{"compound": "Hf₃ZrS₇Te", "space_group": "P3m1", "system": "Bi at the Zr position (Bi_Zr), substitution level 1/4", "method": "HSE06+D3(BJ)", "ΔE_sub [eV]": 4.6}